| crystal | symmetry | system | functional | remark | net magnetization [μB/atom] | experiment |
|---|---|---|---|---|---|---|
| orthorhombic RuTiBa4O8 | Cmmm, No. 65 | in the Sr4TiRuO8 lattice | DFT (r2SCAN) | - | 0.14 | - |
| FeCoPd6 | P4/mmm | at 5 GPa | hybrid DFT (HSE06) | - | 0.98 | - |
| cubic Co5Ti | F-43m, No. 216 | +1.5% biaxial strain parallel to (001) | DFT (PBEsol) | doubtful | 1.07 | - |
| monoclinic CuNi3Co4 | P2/m, No. 10 | under uniaxial strain of +2% in the [010] direction, other dimensions fixed | DFT (PBEsol) | - | 1.05 | - |
| trigonal CrCoCu2O4 | P-3m1, No. 164 | up-up-down spin configuration | DFT (r2SCAN) | - | 0.12 | - |
| Rh3Ni3Cu | Cm | - | hybrid DFT (HSE06) | - | 0.63 | - |
| cubic BiCrO3 | Pm-3m, No. 221 | in the TiBiO3 lattice | hybrid DFT (HSE06) | - | 0.60 | unstrained BiCrO3 (C2/c): saturation moment per atom = 0.01 μB (in a saturating field, approximate weak net moment of antiferromagnet, below 120 K) |
| orthorhombic NiPtCo4Fe4 | Amm2, No. 38 | under 10 GPa pressure | v2-sregTM | - | 1.77 | - |
| CrVO4-type PVO4 | Cmcm | spins up-down-up-down | HSE03 | - | 0.00 | - |
| NaNdSe2 | R-3m | - | MS1 | - | 0.75 | - |
| tetragonal InNi2Pd | P4/mmm, No. 123 | - | LDA (VWN) | - | 0.10 | - |
| monoclinic Pd2Pt3Fe2 | C2/m, No. 12 | - | DFT (r2SCAN) | - | 1.16 | - |
| Rb2CoF4 | I4/mmm | +2% uniaxial strain along [110] | DFT (r2SCAN) | - | 0.43 | - |
| cubic Co7W | Fm-3m, No. 225 | - | hybrid DFT (HSE06) | - | 1.69 | - |
| trigonal RhNiF6 | P312, No. 149 | - | LDA+U | - | 0.37 | - |
| monoclinic BiMnCa2O6 | C2/m, No. 12 | - | WC | - | 0.29 | - |
| tetragonal Ga8RuU2 | P4/mmm, No. 123 | uniaxial [001] strain of +1.6% | DFT (PBEsol) | not the ground state; doubtful | 0.32 | - |
| monoclinic Cu3Ni4Co | P2/m, No. 10 | +2% biaxial strain parallel to (001) | WC | - | 0.43 | - |
| HfTiCoIn | P4mm | +1% uniaxial strain along [110] | SOGGA | - | 0.03 | - |
| trigonal V2CrBaO8 | P-3m1, No. 164 | in the BaMoV2O8 lattice | BLYP | - | 0.17 | - |
| BaCrS2 | P4/nmm | spins 90° spiral | DFT (LDA) | - | 0.00 | - |
| cubic perovskite FeLaO3 | - | - | DFT (r2SCAN) | - | 0.82 | FeLaO3 (orthorhombic perovskite, Pnma): saturation moment per atom = 0.0088 μB (single crystal, in a saturating field, weak ferromagnetic moment of canted antiferromagnet, bulk) |
| tetragonal IrFe4Ti5 | P4/mmm, No. 123 | - | DFT (r2SCAN) | doubtful | 0.17 | - |
| cubic Zn6NiMn | Fm-3m, No. 225 | - | DFT (PBEsol) | not the ground state | 0.25 | - |